| Crystal | System | Functional | Remark | Result |
|---|---|---|---|---|
| I41/amd ZrSiO4(100) on Fm-3m TaC(100) | - | r2SCAN+rVV10 | an idealized interface; this method failed its lab check | ion-relaxed inverse interfacial capacitance Ci⁻¹ -1.5 m²/F; EOT increase with ions allowed to relax -0.5 angstrom |
| Au (111)/BaAl2O4 (0001) | - | r2SCAN+rVV10 | - | shortest interfacial contact distance 2.50 angstrom; interface dipole (ID) 0.79 eV |
| Nb (110)/BeP2 (11-1) | - | r2SCAN+rVV10 | - | shortest interfacial contact distance 2.39 angstrom; interface dipole (ID) 0.00 eV |
| monolayer HfS2 stacked on monolayer GaS | - | HSE06 with r2SCAN's spin-orbit shift | - | calculated bandgap of the bottom layer 3.297 eV; calculated bandgap of the top layer 2.007 eV |
| largely disordered NiZr on amorphous HfO2 with 4.5 O/nm² between them | - | r2SCAN with HSE06 band edges | a learned potential made the glass; doubtful | p-type Schottky barrier 4.327 eV |
| Fm-3m Co2FeAl(100) on Pnnm OsP2(101) | - | r2SCAN+rVV10 | this method failed a lab check: work of separation | work of separation 4.53 J m⁻² |
| Ta (100)/AgGaS2 (110) | - | r2SCAN+rVV10 | - | shortest interfacial contact distance 2.43 angstrom; interface dipole (ID) -0.80 eV |
| SiO2 on Si0.75Ge0.25(001) with H incorporated interstitially at the interface | 1.66×10¹⁴ cm⁻² | DFT-r2SCAN | another sort of site lies lower; energies inside the oxide are probably several eV too high; an idealized interface; this method failed its lab check | energy of an interstitial in bulk Si0.75Ge0.25 relative to the main interface site 0.42 eV; site preference energy for O substitution in the interface, measured from the main interface site -0.49 eV; interfacial interstitial energy relative to the main interface site 0.00 eV; energy of an interstitial in bulk SiO2 relative to the main interface site 0.98 eV; relative energy (O site in bulk-like SiO2 vs. main interface site) 0.87 eV |
| I4/mmm In(101) on I4/mmm SnF4(001) | - | r2SCAN+rVV10 | - | shortest interfacial contact distance 2.37 angstrom; interface dipole (ID) -3.07 eV |
| LuRh2 (111)/HfMo2 (111) | - | r2SCAN+rVV10 | - | work of separation 5.81 J m⁻²; shortest interfacial contact distance 2.55 angstrom; work function of the film minus that of the substrate 1.51 eV |
| HgCdTe2 (100) [zincblende (110)]/Si3Ge (112) [diamond structure (110)] junction | - | r2SCAN+rVV10 with HSE06 band edges | - | valence band discontinuity ΔEv (positive if higher in the film) -0.35 eV; conduction band discontinuity ΔEc (positive if higher in the film) -0.74 eV |
| BeO (10-10)/cubic GeTe (100) junction | - | r2SCAN+rVV10 with HSE06 band edges | - | valence band discontinuity ΔEv (positive if higher in the film) -4.07 eV; conduction band discontinuity ΔEc (positive if higher in the film) 5.25 eV |
| Pt3Zr/a-SiO2 stack | - | r2SCAN with HSE06 band edges | a learned potential made the glass; doubtful | p-type Schottky barrier 4.724 eV |
| PtSb (10-10)/LiC (011) Schottky contact | - | r2SCAN+rVV10 with HSE06 band edges | this method failed a lab check: a barrier's change between two metals on one substrate | n-type Schottky barrier 1.82 eV; p-type Schottky barrier 2.83 eV |
| InGaAs2 (001) [zincblende (100)]/cubic CdS (100) junction, lattice match 2 | - | r2SCAN+rVV10 with HSE06 band edges | not checked against measurements | valence band discontinuity ΔEv (positive if higher in the film) 1.19 eV; conduction band discontinuity ΔEc (positive if higher in the film) -0.36 eV |
| interstitial O at the sevenfold CoSi2(001)/Si(001) interface | 1.69×10¹⁴ cm⁻² | DFT-r2SCAN | another sort of site lies lower; a lone dopant may differ; an idealized interface; this method failed its lab check | Schottky barrier height for electrons, φBn 0.52 eV; barrier height for hole injection from the contact 0.25 eV |